At the r2SCAN meta-GGA level, LiKAl2S4 (I-4) shows a calculated energy band gap of 4.07 eV. At the DFT (PBEsol) level, LaEr2In (P4/mmm) shows a calculated energy band gap of 0.00 eV.